First-principles data

TASK gives O_i near the a-Al₂O₃/a-In₃GaZn₂O₈ interface (In₃GaZn₂O₈ (amorphous), 2.8 Å in from interface 1, first coordination shell 1 In + 1 O + 1 Zn at defect charge +2 vs. 1 Al + 2 In + 1 Zn at -2) (remark: one site in one model; the glass itself may hold the carrier; not converged with the cell's size; the same calculation in HSE06 missed its lab check) a thermodynamic transition level ε(+1/0) relative to the valence band maximum of amorphous In₃GaZn₂O₈ of 0.41 eV.

HISS predicts that Ga_i near the a-HfO₂/a-In₃GaZn₂O₈ interface (3.5 Å into the amorphous HfO2 from interface 1, bonded to 5 O at charge +3, bonded to 1 Hf + 3 O at charge +1) (remark: one site in one model; a metastable level in HSE06; not converged with the cell's size; the same calculation in HSE06 missed its lab check) has a thermodynamic transition level ε(+2/+1) relative to the valence band maximum of amorphous In₃GaZn₂O₈ of 2.84 eV.